Calculated properties

According to r2SCAN, a Zn atom (bonded to 4 O; 2.44 Å from the defect) at interstitial H (charge -1; as a hydroxyl; nearest metals Zn at 2.4 Å, In at 2.7 Å, Zn at 2.8 Å, In at 2.9 Å and In at 2.9 Å) in low-density a-InGaZnO₄ (ρ = 5.24 g/cm³) (remark: not checked against measurements; a learned potential made the glass; it may ionize in a larger cell; metals trap two of the electrons, and in HSE06 such forms are almost never as stable as charge +1; without the cell's charged background, about 0.2 eV higher per unit of positive charge; with the core hole its sign may differ) has a Zn 1s BE shift (initial state only) vs. mean Zn BE of the defect-free film of -0.08 eV and an initial-state ΔBE(Zn 1s) vs. the same atom without the defect of 0.10 eV.